r2SCAN+rVV10 predicts that tetragonal Ta₂WSi₄As₂ (#139) (NM calculation) has a volume of 14.8 Å³ per atom. r2SCAN meta-GGA gives monoclinic Li₅Mo₇N₁₂ (#12) a volume of 9.5 Å³ per atom. r2SCAN+rVV10 gives trigonal AgGa₇Se₈ (#164) a volume of 24.8 Å³ per atom. r2SCAN+rVV10 gives AgBe2AlTe4 (Pmn21) a volume of 26.1 Å³ per atom.